CdCl2-type NiCl2 (R-3m), -3% biaxial strain in the (0001) plane, other dimensions held by LDA (remark: doubtful) -> electron effective mass 1.30 m_e
6H-ZnS, started as P63mc (form 2) by PBE+D4 (remark: doubtful: it includes the strain energy of another functional's geometry) -> formation energy per atom -0.9 eV per atom [experimental value: ZnS (phase not stated): formation enthalpy = -48.5 kcal/mol (298 K)]